DFT results

PET-OMat-S (machine-learned potential) run on rutile VO₂ (remark: doubtful: it relaxed to a cell whose proportions differ from the given one's by over 8%) finished: wavenumber of the lowest-lying optical phonon at the Brillouin zone centre (negative if imaginary) = 171.5 cm⁻¹